YMn4Si2 [Cmmm]
functional: DFT-r2SCAN
formation energy: -0.27 eV/atom

Mo8Ru [I4/mmm]
functional: DFT-HSE06
remark: doubtful: it includes the strain energy of another functional's geometry
formation energy: 0.08 eV/atom

La2Pd6B [P-3m1]
functional: DFT-r2SCAN
formation energy: -0.73 eV/atom

Ba3MgGe2 [Ibam]
functional: DFT (LDA)
remark: doubtful: it includes the strain energy of another functional's geometry
formation energy: -0.51 eV/atom

CoNiCu2 [R-3m]
functional: TM
remark: doubtful: it includes the strain energy of another functional's geometry
formation energy: 0.07 eV/atom

AgSbSeS2 [Cm]
functional: DFT-HSE06
remark: doubtful: it includes the strain energy of another functional's geometry
formation energy: -0.07 eV/atom

ordered In0.5Al0.5Se0.25S0.75 [Cm]
functional: SevenNet-0 (machine-learned potential)
formation energy: -0.78 eV/atom

Sc3Zr2Co2 [C2/m]
functional: BEEF-vdW
remark: doubtful: it includes the strain energy of another functional's geometry
formation energy: -0.21 eV/atom